AlN(0001) with 3/4 ML of F (1 ML = one per top-layer Al atom), surface Al atom (bonded to 3 N, and to O of the adsorbate; 1.9 Å below the adsorbate-free surface's top heavy atom; one of 2 alike) beside intact adsorbed acetic acid, surface coverage 1.00 nm⁻²
functional: r²SCAN ΔSCF on r²SCAN+rVV10 geometries
remark: its lab check passed, but had no case like this; the slab has an unscreened polarization field; a bond of the surface opens
final-state (screening) part of the Al 2p3/2 shift (relative to the substrate's own line): 0.24 eV